DFT results

tetragonal rubidium platinum hydride (Rb3PtH5) in P4/mbm, neutral Rb vacancy (V_Rb) (8-fold site), supercell size: 36 atoms, reference: pure elements by hybrid DFT (HSE06) (remark: doubtful: it includes the strain energy of another functional's geometry) => formation enthalpy 3.52 eV
Sc3Zr3MnSb2 in P-62m, neutral Mn-on-Zr antisite, 27-atom cell, from the pure elements by DFT (r2SCAN) => formation enthalpy 0.10 eV
tetragonal calcium tin nitride (CaSnN2) in I-42d, neutral native Ca interstitial (Ca_i), supercell size: 32 atoms, reference: pure elements by DFT-PBEsol => formation enthalpy 2.07 eV
cubic nickel antimonide (Ni3Sb) in Pm-3n, neutral O in an interstitial position (O_i), 32-atom supercell, Sb-rich conditions by DFT-PBEsol => formation enthalpy -0.19 eV